First-principles data

Task: estimate the HSE06 result for the Co$_\text{C}$ defect in C in Fd-3m, no. 227 (charge -1, spin 1, about C3v symmetry, nucleus: C with 4 C at 1.52 to 1.55 Å, 3.91 Å from the atom with the most spin, mean of 6 alike).
Answer: isotropic ¹³C hyperfine coupling a 11.5 MHz, axial ¹³C hyperfine coupling b (A∥ = a + 2b) 1.20 MHz, net spin on the atom (in its Voronoi cell) 0.018 electrons, net s spin on the atom (in its PAW sphere) 0.003 electrons and net p spin on the atom (in its PAW sphere) 0.010 electrons